Calculated properties

1. HfZrTiNi3Sn3 in Cm: DFT-PBE mean interatomic distance between zirconium and its 4 nearest neighbouring atoms 2.652 Å, mean interatomic distance between titanium and its 4 nearest neighbouring atoms 2.602 Å
2. AlB2-type LuSi2, neutral v_Lu, in the silicon-rich limit, using a cell of 36 atoms: DFT (r2SCAN) (remark: doubtful: it includes the strain energy of another functional's geometry) formation energy 1.5 eV
3. AsVO4 in Cmcm: HSEsol highest spin moment of any atom 1.868 Bohr magnetons
4. Pb3S2Se (11-20) in P-3m1, #164, 8.4 Å thin film: PET-OMat-S (machine-learned potential) surface energy per unit area 0.2 J/m^2